{"formula": "Zr4CuC2N", "sg": "R-3m", "xc": "r²SCAN", "E_form [eV atom⁻¹]": -1.0}
{"formula": "Fe4Pd2Pt3", "sg": "Fmm2", "xc": "MACE-MPA-0 (machine-learned potential)", "E_form [eV atom⁻¹]": -0.1}
{"formula": "BaSrAg4Sn2S4Se4", "sg": "P2", "xc": "HSE", "E_form [eV atom⁻¹]": -0.8}
{"formula": "Sc4AgAuHgAl", "sg": "C2/m", "xc": "r²SCAN", "E_form [eV atom⁻¹]": -0.5}
{"formula": "M'-LuTaO4", "sg": "P2/c", "xc": "WC", "remark": "doubtful: it includes the strain energy of another functional's geometry", "E_form [eV atom⁻¹]": -3.3}
{"formula": "RbSrCl3", "sg": "P4/mbm", "xc": "HSE", "E_form [eV atom⁻¹]": -2.4}
{"formula": "TiW2CrN2", "sg": "P4mm", "xc": "GAM", "remark": "doubtful: it includes the strain energy of another functional's geometry", "E_form [eV atom⁻¹]": -0.1}
{"formula": "Pd2TeSeO6", "sg": "Cm", "xc": "GGA-PBEsol", "remark": "doubtful: it includes the strain energy of another functional's geometry", "E_form [eV atom⁻¹]": -0.6}
{"formula": "Nb4Te3SeS4", "sg": "Pm", "xc": "PET-MAD-S 1.6 (machine-learned potential)", "remark": "doubtful: it includes the strain energy of another functional's geometry", "E_form [eV atom⁻¹]": -0.9}
{"formula": "Ca6SiGeO2", "sg": "Fm-3m", "xc": "BEEF-vdW", "E_form [eV atom⁻¹]": -1.5}
{"formula": "MgPdGa", "sg": "I4mm", "xc": "HSE", "remark": "doubtful: it includes the strain energy of another functional's geometry", "E_form [eV atom⁻¹]": -0.7}
{"formula": "M-type terbium orthotantalate", "xc": "GGA-PBEsol", "E_form [eV atom⁻¹]": -3.3}